DFT results

orthorhombic Zr₂Nb₂AlGa (space group Cmcm) | PBEsol | bulk modulus K: 137 GPa
tetragonal MoAu₆Al (space group P4/mmm) | r2SCAN+rVV10 (remark: not the ground state) | magnetization M: 0.38 Bohr magnetons per atom